DFT results

## Sb4GaAlAs6 (P3m1)
PBE results
remark: doubtful: it includes the strain energy of another functional's geometry
formation energy: 0.00 eV per atom

## CdSe$_{2}$Sn (P$\bar{6}$m2, hexagonal)
rVV10 results
formation energy: -0.28 eV per atom

## CuKMnS$_{2}$ (I$\bar{4}$m2, tetragonal)
PBEsol results
formation energy: -0.72 eV per atom

## NiSi$_{2}$Zr (P4/mmm, tetragonal)
MACE-MPA-0 (machine-learned potential) results
formation energy: -0.48 eV per atom